First-principles data

1. MgCuVO₄ [Cmcm], Hf-on-vanadium substitution (Hf_V), 1 in 4: N12 net spin magnetic moment per cell 1 μB, largest atomic spin magnetic moment 0.226 μB
2. MgCo4Ge6 [I-42m], (100) surface, 9.1 Å film: DFT-PBEsol work function 4.5 eV
3. Al4InGa3N8 [Cm]: DFT-HSE06 calculated band-gap energy 3.1 eV
4. In₅GaAs₂Sb₄ [Pm], neutral As-on-Sb antisite (As_Sb) (site 1 of 4), 24-atom cell, from the pure elements: DFT-HSE06 (remark: doubtful: it includes the strain energy of another functional's geometry) defect formation enthalpy ΔHf -0.1 eV
5. Mn₂ZnC [R3m], (112̄0) face, 8.4 Å film: MACE-MPA-0 (machine-learned potential) specific surface energy 2.0 J/m²
6. BeLa₃AlS₇ [P6₃], Sn-on-Al substitution (Sn_Al), 1 in 4: HISS calculated ε(lowest unoccupied) − ε(highest occupied) 0.775 eV, net spin magnetic moment per cell 1 μB, largest atomic spin magnetic moment 0.252 μB
7. Au₅Cu₄Ga₂ [C2/m], (1 0 0) face, 8.6 Å film: DFT-r2SCAN (remark: doubtful: it includes the strain energy of another functional's geometry) specific surface energy 1.2 J/m²
8. La₅Si₃O [Fmmm], Sb-on-Si substitution (Sb_Si) (9-fold site), 1 in 12: DFT-r2SCAN substitutional energy -1.0 eV